Calculations on Ca<sub>2</sub>Cu<sub>4</sub>GeP<sub>3</sub> (space group P-4m2, tetragonal) with r2SCAN meta-GGA yield an electrons per atom (filled shells, Cu 3d) of 9.7, a band centre from the Fermi level (filled shells, Cu 3d) of -3.46 eV, an electrons per atom (filled shells, Ge 4s) of 1.7, a band centre from the Fermi level (filled shells, Ge 4s) of -8.35 eV, an electrons per atom (filled shells, Ge 4p) of 3.1 and a band centre from the Fermi level (filled shells, Ge 4p) of -3.78 eV.